Computed values

We ran DD-r2SCAN on N on O's site next to interstitial H in β-Ga2O3 in C2/m (on the O site with 3 Ga neighbours at a mean 1.87 Å, net spin 1 μB at charge +1 and 0 μB at charge 0, in a metastable form at charge 0) (remark: one charge is never the lowest (negative U); such values missed their lab check) and found that its vertical emission energy for radiative electron capture at charge state +1 is 0.89 eV and its vertical photoionization energy for electron emission from charge state 0 is 3.21 eV.
When a Zn atom (bonded to 4 O; 2.42 Å from the defect) at two interstitial H from a split H2 (charge 0; as one H on metal and a hydroxyl; the metals nearest to either H are Zn at 1.6 Å, Zn at 2.3 Å, Zn at 2.4 Å, Zn at 2.4 Å and Zn at 2.6 Å) in a-InZnO (In:Zn = 1:3) is calculated with HSE06 on r2SCAN geometries (remark: such values missed their lab check; a learned potential made the glass), the ⁶⁷Zn quadrupole coupling C_Q (eQV_zz/h) is 8.3 MHz.
When an In atom (with a share of the trapped electrons; neighbours O at 2.07, 2.10, 2.26 and 2.29 Å; nearest metal In at 2.83 Å; 1.98 Å from the defect) at an O vacancy holding one H (charge -1; as H on metal; the missing O was bonded to 2 In and 2 Zn; nearest metals In at 1.7 Å, In at 2.0 Å, Zn at 2.3 Å, Zn at 2.9 Å and Ga at 3.6 Å) in a-In–Ga–Zn–O with cation ratio In:Ga:Zn = 5:1:3 is calculated with DFT (r2SCAN) (remark: such values missed their lab check, which had only other elements; a learned potential made the glass; it may ionize in a larger cell; metals trap two of the electrons, and in HSE06 such forms are almost never as stable as charge +1), the ¹¹⁵In quadrupole coupling C_Q (eQV_zz/h) is -266 MHz and the electric field gradient asymmetry parameter is 0.62.
We ran r2SCAN on HSE06 geometries on the N<sub>O</sub>–Ta<sub>Hf</sub> pair in HfZrO<sub>4</sub> in No. 7 (polar orthorhombic phase, Hf and Zr in alternate (001) planes, charge +1, spin 1/2, on the O site with 2 Hf and 1 Zr at a mean 2.11 Å, about C1 symmetry, nucleus: O with 2 Hf at 2.03 to 2.16 Å and 1 Zr at 2.15 Å, 2.68 Å from the atom with the most spin) (remark: this charge is never the stable one) and found that its ¹⁷O NQCC is 1.64 MHz and its atomic spin population (Voronoi partitioning) is 0.042 electrons.